Calculated properties

According to DFT (LDA), Y2PCl3 (P4/mmm) (+3% uniaxial strain along [110]) has a density of states within about 0.2 eV of the Fermi energy of 0.316 states/eV per atom. At the DFT-PBE level, ZrNbMn (Imma) (+0.8% uniaxial strain along [001]) shows a density of states within about 0.2 eV of the Fermi energy of 0.874 states/eV per atom, a spin polarization ratio near the Fermi energy of 12.93 %, a highest spin magnetic moment among all atomic sites of 0.507 Bohr magnetons, a strain-induced change in total energy of 0.322 meV per atom and a uniaxial stress (+ tensile, − compressive) of 0.849 GPa. According to DFT-PBEsol, HfMoSe₅ (I4mm, no. 107) (at 3 GPa) has a density of states within about 0.2 eV of the Fermi energy of 0.603 states/eV per atom. At the rSCAN level, LaCuPb (P6₃/mmc, no. 194) (remark: doubtful) shows a density of states within about 0.2 eV of the Fermi energy of 0.222 states/eV per atom.